First-principles data

[CCSD(T) embedded in MP2] CH₃SeH/Si(100) (Ge–Ge dimer site): binding energy for molecular adsorption = 0.890 eV, energy barrier for H migration = 0.176 eV, binding energy for dissociative chemisorption = 2.56 eV, stabilization of the dissociated state relative to the intact adsorbate = 1.67 eV
[Serenity (CCSD(T)-in-PBE projector embedding)] AsH₃/Si(100) (Ge–Ge dimer site): binding energy for molecular adsorption = 0.743 eV, energy barrier for H migration = 0.611 eV, binding energy for dissociative chemisorption = 2.60 eV, stabilization of the dissociated state relative to the intact adsorbate = 1.86 eV
[Serenity (CCSD(T)-in-PBE projector embedding)] NH3 on a Si–Ge dimer of Si(100): binding energy for molecular adsorption = 1.38 eV, energy barrier for H migration = 0.843 eV, binding energy for dissociative chemisorption = 2.56 eV, stabilization of the dissociated state relative to the intact adsorbate = 1.18 eV
[CCSD(T) embedded in MP2] AsH₃ adsorbed on a Si–Ge dimer of the Si(100) surface under +2% strain: binding energy for molecular adsorption = 0.692 eV, energy barrier for H migration = 0.507 eV, binding energy for dissociative chemisorption = 2.46 eV, stabilization of the dissociated state relative to the intact adsorbate = 1.76 eV
[CCSD(T) embedded in MP2] (GeH₃)₂NH/Si(100) (Ge–Ge dimer site): binding energy for molecular adsorption = 1.32 eV, energy barrier for H migration = 0.937 eV, binding energy for dissociative chemisorption = 2.05 eV, stabilization of the dissociated state relative to the intact adsorbate = 0.727 eV
[CCSD(T) embedded in MP2] PH₃/Ge(100) (Si–Si dimer site): binding energy for molecular adsorption = 0.660 eV, energy barrier for H migration = 0.511 eV, binding energy for dissociative chemisorption = 2.42 eV, stabilization of the dissociated state relative to the intact adsorbate = 1.76 eV